First-principles data

Crystal & Symmetry & Method & Directionally averaged hole effective mass (harmonic mean) [m_e] \\
\hline
Ge3Se2O4 & P1 & PBEsol & 1.581 \\